Relaxed structures from a DFT study of Ge on Al's site next to Ge on Al's site in Al2O3 (R-3c)

They can include metastable forms and reference structures, such as a clean host or a free molecule. Learned potentials proposed many of the starting structures, and made any amorphous part.

A periodic cell (Al74Ge2O114), relaxed in DD-r2SCAN (32.2% exact exchange):
190
Lattice="4.7188 10.8976 -4.2966 7.0782 -9.5354 -4.2966 -11.797 -1.3622 -4.2966" pbc="T T T"
O -0.728 -1.474 -11.806
O 1.636 0.114 -11.824
O -0.909 1.366 -11.826
Al -0.002 0.001 -10.989
Al 0.01 -2.722 -10.499
Al -2.361 1.363 -10.509
Al 2.359 1.362 -10.516
O -1.634 -5.328 -9.664
O -3.805 -4.073 -9.656
O 0.915 -4.087 -9.663
O -1.628 -2.829 -9.669
O 3.081 -2.838 -9.678
O -3.984 -1.25 -9.68
O 0.729 -1.244 -9.665
O 5.439 -1.25 -9.677
O -1.443 0.001 -9.677
O 3.27 0.001 -9.676
O -3.988 1.254 -9.67
O 0.724 1.254 -9.676
O 5.431 1.254 -9.665
O -1.64 2.837 -9.678
O 3.082 2.832 -9.676
O -3.802 4.082 -9.665
O 0.916 4.076 -9.665
O -1.638 5.337 -9.663
Al 2.371 -1.37 -8.852
Al -0.013 2.718 -8.852
Al 4.719 2.738 -8.852
Al -4.729 -5.431 -8.817
Al 0.001 -5.449 -8.831
Al -2.356 -1.363 -8.833
Al 7.076 -1.359 -8.833
Al -4.707 2.722 -8.824
Al -2.361 6.809 -8.831
Al -4.717 -8.159 -8.353
Al -2.356 -4.09 -8.356
Al 2.352 -4.086 -8.359
Al -4.711 -0.009 -8.35
Al -0.012 0.007 -8.368
Al 4.718 -0.014 -8.368
Al 9.438 0.005 -8.356
Al -2.356 4.092 -8.359
Al 2.371 4.093 -8.368
Al -4.733 8.168 -8.353
O 3.802 -1.386 -7.555
O -0.743 1.486 -7.555
O 4.017 3.986 -7.555
O -0.917 -9.538 -7.528
O -3.079 -8.285 -7.528
O -5.447 -6.702 -7.504
O -0.723 -6.708 -7.53
O -3.273 -5.445 -7.51
O 1.445 -5.449 -7.522
O -5.446 -4.207 -7.514
O -0.719 -4.202 -7.523
O 3.977 -4.188 -7.516
O -3.058 -2.621 -7.517
O 1.629 -2.607 -7.53
O 6.353 -2.605 -7.523
O -5.548 -1.423 -7.536
O -0.907 -1.357 -7.525
O 8.517 -1.338 -7.517
O -7.48 -0.118 -7.485
O -3.074 -0.113 -7.523
O 1.64 -0.091 -7.521
O 6.346 -0.107 -7.525
O -5.394 1.491 -7.512
O 3.977 1.465 -7.521
O 8.716 1.478 -7.523
O -3.256 2.736 -7.516
O 1.46 2.711 -7.521
O 6.161 2.715 -7.53
O -5.439 3.978 -7.517
O -0.714 3.979 -7.53
O 8.714 3.976 -7.522
O 1.637 5.55 -7.525
O -7.791 5.561 -7.514
O -3.083 5.559 -7.522
O -5.629 6.807 -7.504
O -0.92 6.81 -7.523
O -3.089 8.066 -7.53
Al -7.081 -6.812 -6.684
Al -2.358 -6.811 -6.692
Al 2.359 -6.809 -6.684
Al -4.688 -2.75 -6.684
Al -0.01 -2.729 -6.683
Al 4.723 -2.723 -6.688
Al 9.443 -2.685 -6.684
Al -7.021 1.398 -6.665
Al -2.361 1.357 -6.688
Al 7.086 1.356 -6.683
Al -4.718 5.447 -6.684
Al 0 5.459 -6.683
Al 4.715 5.452 -6.688
Al -2.361 9.533 -6.692
Ge 2.359 1.362 -6.583
Al 2.351 -9.528 -6.203
Al -4.722 -5.459 -6.203
Al 0.001 -5.448 -6.212
Al 4.699 -5.432 -6.205
Al -7.019 -1.359 -6.201
Al -2.359 -1.365 -6.207
Al 2.359 -1.411 -6.222
Al 7.08 -1.36 -6.207
Al -4.695 2.732 -6.205
Al -0.043 2.748 -6.222
Al 4.76 2.749 -6.222
Al -9.471 2.774 -6.201
Al -2.36 6.809 -6.212
Al 2.356 6.811 -6.207
Al 7.072 6.786 -6.205
O 3.144 0.053 -5.482
O 0.832 1.337 -5.482
O 3.1 2.697 -5.482
O 3.081 -8.062 -5.366
O 0.917 -6.81 -5.382
O 5.62 -6.804 -5.372
O -1.638 -5.562 -5.38
O 3.076 -5.56 -5.369
O -8.716 -3.99 -5.372
O -3.996 -3.987 -5.372
O 0.72 -3.985 -5.373
O 5.434 -3.971 -5.367
O -6.157 -2.733 -5.367
O -1.45 -2.737 -5.383
O 3.269 -2.739 -5.371
O -8.715 -1.467 -5.408
O -3.985 -1.48 -5.359
O 0.715 -1.493 -5.39
O 5.444 -1.479 -5.38
O -1.644 0.11 -5.38
O -8.53 1.359 -5.408
O -3.797 1.365 -5.367
O 5.653 1.366 -5.39
O -6.344 2.62 -5.372
O -1.647 2.624 -5.371
O -3.995 4.202 -5.369
O 0.709 4.213 -5.39
O 5.455 4.2 -5.371
O -1.452 5.455 -5.373
O 3.276 5.455 -5.38
O 0.714 6.71 -5.383
O 5.44 6.692 -5.367
O 3.069 8.277 -5.359
O 0.904 9.54 -5.372
O 7.78 -5.534 -5.322
O -6.324 0.115 -5.322
Al -9.438 0 -4.55
Al 4.717 -8.172 -4.534
Al -2.362 -4.09 -4.536
Al 2.35 -4.096 -4.528
Al -4.699 -0.001 -4.52
Al -0.013 -0.027 -4.545
Al 4.748 0.002 -4.545
Al -2.364 4.099 -4.528
Al 2.342 4.111 -4.545
Al 4.708 8.156 -4.52
Al 2.362 -6.817 -4.062
Al -4.724 -2.726 -4.06
Al -0.012 -2.727 -4.053
Al 4.713 -2.722 -4.06
Al -7.068 1.353 -4.056
Al -2.356 1.365 -4.06
Al 4.719 5.443 -4.06
Al 0.003 5.46 -4.053
Ge 2.359 1.362 -3.655
O 1.638 -5.36 -3.219
O -0.921 -4.093 -3.227
O 3.804 -4.09 -3.22
O -3.101 -2.853 -3.22
O 1.628 -2.886 -3.215
O -5.439 -1.255 -3.213
O -0.819 -1.295 -3.24
O 3.988 -1.243 -3.238
O 1.278 -0.275 -3.188
O -3.281 0.008 -3.218
O -5.441 1.257 -3.207
O -0.711 1.253 -3.238
O -3.086 2.836 -3.22
O 1.482 3.116 -3.188
O -0.954 4.119 -3.215
O 3.8 4.075 -3.238
O 1.646 5.443 -3.24
Al -2.398 -1.377 -2.388
Al 2.361 -1.43 -2.368
Al -0.06 2.756 -2.368
Al -0.027 -0.054 -1.904
O -1.648 -0.113 -1.071
O 0.727 1.469 -1.111
O 0.902 -1.393 -1.025

A periodic cell (Al74Ge2O114, charge -2), relaxed in DD-r2SCAN (32.2% exact exchange):
190
Lattice="4.7188 10.8976 -4.2966 7.0782 -9.5354 -4.2966 -11.797 -1.3622 -4.2966" pbc="T T T"
O -0.719 -1.456 -11.821
O 1.637 0.104 -11.826
O -0.925 1.361 -11.822
Al 0 0.006 -10.979
Al 0.002 -2.714 -10.492
Al -2.36 1.373 -10.504
Al 2.373 1.359 -10.517
O -1.459 -5.001 -9.651
O -3.803 -4.077 -9.665
O 0.959 -4.057 -9.657
O 3.094 -2.822 -9.669
O -1.64 -2.698 -9.693
O -3.986 -1.237 -9.681
O 0.732 -1.237 -9.67
O 5.438 -1.25 -9.67
O -1.434 0.035 -9.668
O 3.272 -0.003 -9.666
O 5.438 1.249 -9.662
O -3.981 1.257 -9.67
O 0.732 1.262 -9.689
O -1.64 2.838 -9.664
O 3.081 2.837 -9.693
O -3.803 4.083 -9.665
O 0.916 4.078 -9.685
O -1.643 5.341 -9.655
Al -4.769 -5.408 -8.814
Al 0.038 -5.432 -8.834
Al 2.364 -1.353 -8.827
Al 7.072 -1.358 -8.83
Al -2.357 -1.314 -8.832
Al -4.709 2.717 -8.831
Al 0.004 2.723 -8.832
Al 4.71 2.725 -8.836
Al -2.36 6.809 -8.829
Al 2.358 -4.067 -8.357
Al -2.312 -4.046 -8.366
Al 0.017 0.013 -8.35
Al 9.44 0.001 -8.352
Al -2.353 4.091 -8.352
Al 2.358 4.075 -8.368
Al -4.724 8.152 -8.358
Al -4.769 -8.167 -8.35
Al -4.723 -0.02 -8.347
Al 4.708 0.01 -8.345
O -3.081 -8.282 -7.571
O -0.724 -6.712 -7.572
O -3.269 -5.453 -7.559
O 4.009 3.996 -7.565
O -0.904 -9.569 -7.485
O -5.476 -6.707 -7.464
O 1.449 -5.445 -7.526
O -5.452 -4.213 -7.513
O -0.697 -4.174 -7.469
O 3.962 -4.179 -7.511
O -3.043 -2.616 -7.512
O 1.637 -2.604 -7.519
O 6.346 -2.606 -7.524
O -5.509 -1.458 -7.546
O 3.811 -1.377 -7.545
O -0.9 -1.341 -7.509
O 8.515 -1.331 -7.52
O -7.407 -0.154 -7.508
O -3.072 -0.105 -7.521
O 1.644 -0.103 -7.525
O 6.35 -0.105 -7.523
O -5.373 1.491 -7.519
O -0.733 1.483 -7.542
O 3.994 1.487 -7.534
O 8.709 1.476 -7.522
O -3.251 2.738 -7.514
O 1.437 2.721 -7.538
O 6.165 2.727 -7.532
O -5.43 3.985 -7.523
O -0.723 3.985 -7.53
O 8.698 3.976 -7.512
O -7.773 5.586 -7.54
O -3.083 5.559 -7.517
O 1.637 5.554 -7.538
O -5.622 6.813 -7.504
O -0.92 6.805 -7.528
O -3.081 8.057 -7.524
Al -7.098 -6.812 -6.668
Al -2.354 -6.813 -6.722
Al 2.343 -6.816 -6.686
Al -4.671 -2.762 -6.683
Al 0.01 -2.711 -6.667
Al 4.713 -2.714 -6.682
Al 9.464 -2.683 -6.692
Al -7.022 1.367 -6.699
Al -2.348 1.366 -6.684
Al 7.073 1.369 -6.679
Al 4.712 5.446 -6.69
Al -4.715 5.454 -6.677
Al 0.001 5.453 -6.687
Al -2.352 9.52 -6.67
Al 2.366 1.372 -6.599
Al 2.342 -9.536 -6.204
Al -4.729 -5.473 -6.208
Al -0.005 -5.437 -6.215
Al 4.677 -5.432 -6.203
Al -7 -1.357 -6.207
Al -2.344 -1.368 -6.209
Al 2.361 -1.352 -6.214
Al 7.087 -1.356 -6.207
Al -4.699 2.726 -6.212
Al 0.006 2.736 -6.211
Al 4.713 2.737 -6.215
Al -2.359 6.813 -6.208
Al 2.351 6.807 -6.209
Al 7.068 6.791 -6.208
Ge -9.522 2.722 -5.985
O 3.153 0.069 -5.458
O 3.072 2.716 -5.469
O 3.052 -8.071 -5.364
O 5.513 -6.867 -5.395
O 0.901 -6.81 -5.389
O -1.642 -5.565 -5.394
O 3.057 -5.559 -5.369
O -8.716 -4.008 -5.366
O -3.988 -4.002 -5.383
O 0.725 -3.982 -5.359
O 5.386 -3.951 -5.358
O -6.144 -2.744 -5.365
O -1.445 -2.732 -5.37
O 3.251 -2.718 -5.366
O -8.709 -1.531 -5.393
O 0.712 -1.488 -5.38
O 5.449 -1.477 -5.379
O -1.646 0.11 -5.376
O -8.34 1.05 -5.397
O 0.847 1.334 -5.429
O -3.783 1.367 -5.367
O 5.66 1.37 -5.398
O -6.343 2.611 -5.386
O -1.635 2.626 -5.372
O -3.993 4.202 -5.374
O 0.705 4.237 -5.407
O 5.474 4.205 -5.405
O -1.462 5.46 -5.376
O 3.287 5.468 -5.395
O 0.696 6.731 -5.411
O 5.446 6.698 -5.373
O 3.066 8.275 -5.362
O 0.904 9.541 -5.371
O 7.438 -5.563 -5.332
O -3.954 -1.502 -5.349
O -6.217 0.056 -5.33
Al -9.435 -0.061 -4.552
Al 4.73 0.007 -4.553
Al 4.678 -8.197 -4.533
Al -2.355 -4.097 -4.54
Al 2.347 -4.084 -4.528
Al -4.657 -0.021 -4.518
Al -0.013 -0.015 -4.544
Al -2.37 4.099 -4.534
Al 2.354 4.131 -4.509
Al 4.71 8.159 -4.523
Al 2.347 -6.811 -4.062
Al -4.721 -2.735 -4.06
Al 4.697 -2.713 -4.061
Al -7.052 1.294 -4.084
Al -2.362 1.372 -4.065
Al 4.728 5.441 -4.072
Al -0.002 5.458 -4.065
Al -0.012 -2.721 -4.048
Ge 2.327 1.417 -3.755
O 1.369 3.108 -3.258
O 3.872 4.036 -3.325
O 1.645 5.504 -3.326
O 1.634 -5.349 -3.225
O -0.919 -4.092 -3.231
O 3.796 -4.09 -3.218
O -3.097 -2.855 -3.223
O 1.627 -2.873 -3.21
O -5.425 -1.274 -3.197
O -0.821 -1.298 -3.232
O 3.995 -1.258 -3.225
O 1.27 -0.252 -3.194
O -3.276 0.005 -3.215
O -5.438 1.245 -3.209
O -0.748 1.24 -3.226
O -3.114 2.837 -3.235
O -1.004 4.126 -3.231
Al -2.397 -1.382 -2.381
Al 2.363 -1.408 -2.374
Al -0.13 2.75 -2.376
Al -0.031 -0.049 -1.908
O -1.656 -0.125 -1.067
O 0.714 1.468 -1.108
O 0.899 -1.394 -1.033

A periodic cell (Al74Ge2O114, charge +2), relaxed in r2SCAN:
190
Lattice="4.7594 10.9914 -4.332 7.1392 -9.6175 -4.332 -11.8986 -1.3739 -4.332" pbc="T T T"
O -0.73 -1.49 -11.913
O 1.648 0.109 -11.914
O -0.924 1.365 -11.91
Al -0.004 -0.007 -11.066
Al 0.011 -2.748 -10.585
Al -2.383 1.372 -10.583
Al 2.378 1.373 -10.578
O -1.632 -5.394 -9.757
O -3.824 -4.128 -9.754
O 5.487 1.262 -9.751
O 0.923 4.121 -9.751
O 0.923 -4.125 -9.744
O -1.648 -2.871 -9.744
O 3.11 -2.86 -9.744
O -4.032 -1.267 -9.745
O 0.729 -1.263 -9.746
O 5.488 -1.264 -9.745
O -1.458 -0.002 -9.745
O 3.301 0.001 -9.746
O -4.034 1.26 -9.747
O 0.729 1.263 -9.745
O -1.65 2.857 -9.748
O 3.108 2.859 -9.748
O -3.838 4.119 -9.745
O -1.65 5.381 -9.747
Al -4.771 -5.469 -8.887
Al 0.036 -5.494 -8.879
Al -2.379 -1.37 -8.907
Al 2.381 -1.376 -8.913
Al 7.139 -1.371 -8.912
Al -4.755 2.748 -8.907
Al -0.003 2.748 -8.915
Al 4.762 2.747 -8.914
Al -2.378 6.861 -8.898
Al -4.772 -8.263 -8.391
Al -2.39 -4.103 -8.397
Al 2.387 -4.117 -8.418
Al -4.748 0.003 -8.427
Al -0.007 -0.004 -8.424
Al 4.765 -0.005 -8.427
Al 9.518 0.006 -8.426
Al -2.381 4.121 -8.422
Al 2.38 4.129 -8.426
Al -4.757 8.234 -8.409
O -0.928 -9.612 -7.592
O -3.111 -8.353 -7.593
O -5.48 -6.757 -7.591
O -0.732 -6.762 -7.59
O -3.298 -5.497 -7.593
O 1.461 -5.496 -7.577
O -5.49 -4.229 -7.581
O -0.733 -4.24 -7.587
O 4.035 -4.232 -7.577
O -3.117 -2.631 -7.579
O 1.648 -2.637 -7.579
O 6.414 -2.639 -7.578
O -5.695 -1.362 -7.574
O -0.925 -1.378 -7.583
O 3.834 -1.366 -7.569
O 8.595 -1.368 -7.586
O -3.109 -0.112 -7.583
O 1.647 -0.114 -7.579
O 6.41 -0.113 -7.58
O -5.484 1.483 -7.582
O -0.721 1.483 -7.569
O 4.034 1.485 -7.581
O 8.79 1.485 -7.58
O -3.301 2.747 -7.579
O 6.218 2.747 -7.578
O 1.457 2.752 -7.579
O -5.492 4.007 -7.575
O -0.727 4.011 -7.581
O 4.025 4.004 -7.568
O 8.793 4.01 -7.581
O -7.872 5.602 -7.579
O -3.108 5.606 -7.579
O 1.651 5.608 -7.579
O -5.684 6.866 -7.58
O -0.921 6.871 -7.578
O -3.109 8.133 -7.58
Al 2.38 1.372 -6.811
Al -7.139 -6.871 -6.739
Al -2.38 -6.869 -6.736
Al 2.385 -6.869 -6.731
Al -0.006 -2.751 -6.742
Al -4.761 -2.747 -6.732
Al 4.761 -2.746 -6.74
Al 9.523 -2.694 -6.744
Al -7.088 1.375 -6.724
Al -2.383 1.371 -6.744
Al 7.145 1.37 -6.745
Al -4.756 5.495 -6.737
Al -0.002 5.503 -6.75
Al 4.761 5.499 -6.748
Al -2.379 9.616 -6.741
Al 2.381 -9.618 -6.253
Al 4.748 -5.485 -6.251
Al -2.387 -1.377 -6.259
Al 2.369 -1.395 -6.267
Al 7.14 -1.373 -6.262
Al 4.786 2.747 -6.271
Al -4.747 2.755 -6.254
Al -0.018 2.761 -6.272
Al -2.381 6.869 -6.253
Al 2.379 6.883 -6.265
Al 7.141 6.862 -6.253
Al -4.76 -5.495 -6.245
Al 0.001 -5.495 -6.243
Al -7.134 -1.401 -6.231
Ge -9.507 2.768 -6.244
O 3.108 -8.13 -5.413
O 0.92 -6.869 -5.413
O 5.69 -6.862 -5.409
O -1.651 -5.608 -5.416
O 3.107 -5.605 -5.411
O 7.882 -5.594 -5.441
O -8.789 -4.011 -5.412
O -4.029 -4.011 -5.416
O 0.728 -4.008 -5.414
O 5.492 -4.011 -5.412
O -6.217 -2.757 -5.411
O -1.458 -2.745 -5.416
O 3.303 -2.744 -5.41
O -8.792 -1.479 -5.422
O -4.038 -1.485 -5.418
O 0.73 -1.48 -5.413
O 5.497 -1.494 -5.415
O -6.432 0.116 -5.419
O -1.662 0.109 -5.419
O 3.121 0.123 -5.409
O -8.623 1.372 -5.44
O -3.843 1.374 -5.414
O 0.929 1.364 -5.402
O 5.678 1.371 -5.412
O -6.418 2.63 -5.416
O -1.65 2.633 -5.411
O 3.095 2.637 -5.409
O -4.031 4.233 -5.41
O 0.727 4.229 -5.414
O 5.477 4.23 -5.4
O -1.458 5.491 -5.413
O 3.305 5.507 -5.416
O 0.736 6.749 -5.403
O 5.488 6.761 -5.413
O 3.111 8.361 -5.418
O 0.921 9.617 -5.417
Al 4.748 -8.243 -4.566
Al -2.38 -4.119 -4.577
Al 2.379 -4.122 -4.571
Al -4.758 -0.005 -4.572
Al -0.045 -0.029 -4.581
Al 4.807 -0.025 -4.578
Al -2.385 4.118 -4.573
Al 2.375 4.164 -4.635
Al 4.758 8.25 -4.576
Al -9.538 -0.025 -4.55
Al 2.381 -6.868 -4.086
Al 0.003 -2.757 -4.089
Al 4.752 -2.754 -4.086
Al -4.76 -2.748 -4.086
Al -7.118 1.374 -4.056
Al -2.395 1.375 -4.094
Ge 2.386 1.357 -4.111
Al -0.031 5.499 -4.101
Al 4.778 5.518 -4.1
O -0.923 -4.122 -3.25
O -5.493 -1.259 -3.255
O -3.301 -0.001 -3.251
O 1.478 0.002 -3.26
O -0.729 1.248 -3.255
O 4.019 1.286 -3.261
O 1.628 2.851 -3.264
O 1.649 -5.386 -3.245
O 3.837 -4.122 -3.245
O -3.109 -2.858 -3.249
O 1.652 -2.857 -3.247
O -0.717 -1.259 -3.246
O 4.031 -1.25 -3.25
O -5.481 1.264 -3.246
O -3.104 2.86 -3.243
O -0.916 4.118 -3.246
O 3.821 4.105 -3.244
O 1.666 5.373 -3.242
Al -2.386 -1.374 -2.41
Al 2.393 -1.401 -2.387
Al -0.064 2.723 -2.399
Al -0.022 -0.006 -1.902
O 0.926 -1.366 -1.089
O -1.658 -0.106 -1.08
O 0.726 1.491 -1.094

A periodic cell (Al74Ge2O114), relaxed in r2SCAN:
190
Lattice="4.7594 10.9914 -4.332 7.1392 -9.6175 -4.332 -11.8986 -1.3739 -4.332" pbc="T T T"
O -0.734 -1.487 -11.903
O 1.65 0.115 -11.92
O -0.917 1.377 -11.923
Al -0.002 0.001 -11.082
Al 0.009 -2.746 -10.584
Al -2.382 1.375 -10.593
Al 2.379 1.374 -10.6
O 3.107 -2.864 -9.758
O -4.019 -1.26 -9.759
O 5.486 -1.261 -9.756
O -1.456 0 -9.756
O 3.299 0 -9.756
O 0.73 1.264 -9.756
O -1.655 2.862 -9.758
O 3.109 2.857 -9.756
O -1.648 -5.374 -9.743
O -3.838 -4.109 -9.735
O 0.922 -4.122 -9.742
O -1.643 -2.854 -9.748
O 0.735 -1.256 -9.745
O -4.023 1.265 -9.749
O 5.479 1.265 -9.745
O -3.835 4.118 -9.745
O 0.924 4.112 -9.745
O -1.652 5.383 -9.742
Al -4.77 -5.478 -8.891
Al 0.001 -5.496 -8.905
Al -2.377 -1.375 -8.908
Al 2.391 -1.382 -8.929
Al 7.138 -1.371 -8.908
Al -4.748 2.745 -8.899
Al -0.014 2.742 -8.929
Al 4.76 2.762 -8.929
Al -2.381 6.868 -8.905
Al -4.757 -8.229 -8.418
Al -2.377 -4.125 -8.423
Al 2.373 -4.122 -8.426
Al -4.752 -0.008 -8.416
Al -0.015 0.007 -8.436
Al 4.76 -0.017 -8.436
Al 9.519 0.004 -8.423
Al -2.378 4.127 -8.426
Al 2.393 4.13 -8.436
Al -4.774 8.238 -8.418
O -0.925 -9.62 -7.588
O -3.106 -8.357 -7.588
O -5.495 -6.759 -7.565
O -0.729 -6.765 -7.591
O -3.301 -5.491 -7.571
O 1.457 -5.496 -7.584
O -5.493 -4.243 -7.576
O -0.726 -4.238 -7.585
O 4.012 -4.225 -7.578
O -3.085 -2.643 -7.578
O 1.643 -2.632 -7.591
O 6.408 -2.628 -7.585
O -5.598 -1.433 -7.597
O -0.916 -1.369 -7.587
O 3.835 -1.4 -7.62
O 8.59 -1.35 -7.578
O -3.101 -0.114 -7.585
O 1.65 -0.099 -7.586
O 6.402 -0.109 -7.587
O -5.443 1.503 -7.574
O -0.751 1.5 -7.62
O 4.02 1.479 -7.586
O 8.792 1.491 -7.585
O 1.468 2.742 -7.586
O 6.216 2.738 -7.591
O -3.286 2.759 -7.578
O -5.486 4.012 -7.579
O -0.721 4.014 -7.591
O 4.053 4.022 -7.62
O 8.79 4.01 -7.584
O -7.858 5.608 -7.576
O -3.109 5.607 -7.584
O 1.652 5.599 -7.587
O -5.678 6.865 -7.565
O -0.928 6.869 -7.584
O -3.115 8.135 -7.591
O -7.553 -0.121 -7.54
Al -7.142 -6.87 -6.741
Al -2.379 -6.869 -6.75
Al 2.38 -6.867 -6.741
Al -4.73 -2.772 -6.742
Al -0.011 -2.752 -6.74
Al 4.764 -2.747 -6.745
Al 9.524 -2.71 -6.742
Al -7.085 1.409 -6.721
Al -2.382 1.369 -6.745
Al 7.147 1.367 -6.74
Al -4.758 5.493 -6.741
Al 0.001 5.506 -6.74
Al 4.756 5.499 -6.745
Al -2.38 9.616 -6.75
Ge 2.379 1.374 -6.642
Al 2.372 -9.611 -6.252
Al -4.763 -5.505 -6.252
Al 0.001 -5.495 -6.261
Al 4.741 -5.479 -6.255
Al -2.379 -1.377 -6.256
Al 2.378 -1.426 -6.273
Al 7.14 -1.372 -6.256
Al -4.737 2.755 -6.255
Al -0.045 2.774 -6.273
Al 4.804 2.773 -6.273
Al 7.133 6.846 -6.255
Al -2.38 6.868 -6.261
Al 2.377 6.87 -6.256
Al -7.082 -1.37 -6.247
Al -9.552 2.795 -6.247
O 3.174 0.046 -5.531
O 0.832 1.349 -5.531
O 3.131 2.726 -5.531
O 3.108 -8.131 -5.41
O 0.925 -6.868 -5.426
O 5.669 -6.863 -5.416
O -1.652 -5.609 -5.424
O 3.103 -5.608 -5.413
O 7.847 -5.582 -5.364
O -8.791 -4.024 -5.416
O -4.031 -4.02 -5.416
O 0.726 -4.019 -5.417
O 5.481 -4.005 -5.411
O -6.211 -2.756 -5.411
O -1.462 -2.76 -5.427
O 3.297 -2.763 -5.416
O -8.79 -1.481 -5.448
O -4.02 -1.493 -5.403
O 0.722 -1.505 -5.432
O 5.491 -1.492 -5.423
O -6.379 0.116 -5.364
O -1.658 0.111 -5.423
O -8.602 1.372 -5.448
O -3.83 1.377 -5.411
O 5.7 1.378 -5.432
O -6.399 2.643 -5.416
O -1.662 2.647 -5.416
O -4.029 4.238 -5.413
O 0.715 4.248 -5.432
O 5.502 4.237 -5.416
O -1.464 5.501 -5.417
O 3.305 5.502 -5.423
O 5.486 6.75 -5.411
O 0.72 6.768 -5.427
O 3.096 8.349 -5.403
O 0.913 9.622 -5.416
Al 4.758 -8.242 -4.573
Al -2.382 -4.124 -4.576
Al 2.371 -4.131 -4.567
Al -9.519 0 -4.59
Al -4.74 -0.001 -4.559
Al -0.013 -0.027 -4.581
Al 4.788 0.003 -4.581
Al -2.384 4.134 -4.567
Al 2.362 4.145 -4.581
Al 4.749 8.226 -4.559
Al 2.383 -6.875 -4.094
Al -0.012 -2.751 -4.084
Al -4.764 -2.75 -4.091
Al 4.754 -2.746 -4.092
Al -7.128 1.364 -4.086
Al -2.376 1.377 -4.092
Al 0.002 5.507 -4.084
Al 4.759 5.49 -4.092
Ge 2.379 1.374 -3.709
O -0.929 -4.128 -3.253
O -0.822 -1.306 -3.266
O 4.023 -1.254 -3.264
O -0.718 1.264 -3.264
O 3.833 4.111 -3.264
O 1.659 5.486 -3.266
O 1.652 -5.405 -3.246
O 3.837 -4.125 -3.247
O -3.127 -2.877 -3.246
O 1.643 -2.908 -3.242
O -5.485 -1.266 -3.239
O 1.291 -0.269 -3.208
O -3.308 0.008 -3.244
O -5.487 1.268 -3.233
O -3.112 2.86 -3.247
O 1.5 3.137 -3.208
O -0.961 4.153 -3.242
Al -2.416 -1.388 -2.41
Al 2.383 -1.439 -2.389
Al -0.059 2.777 -2.389
Al -0.026 -0.052 -1.915
O -1.662 -0.114 -1.079
O 0.732 1.482 -1.116
O 0.91 -1.404 -1.032
